Formula, Symmetry, Case, Method, N(E) within ~0.4 eV of E_F [states/eV per atom], net spin magnetisation per cell [μB], Maximum spin magnetic moment on a single atom [μB]
Sc₁₂CuIn₃, "P4/mmm, #123", "Cd-on-In substitution (site 1 of 2), 1 in 6", r²SCAN, 0.958, 11.07, 0.519